Computed values

crystal  system  functional  remark  electron affinity (from the bulk band edge, mean of both faces) [eV]
free-standing rutile (P42/mnm) TiO2(001) slab with 9 cation layers  bare surfaces  r2SCAN+rVV10  not checked against measurements; the k-mesh can miss a band edge  3.65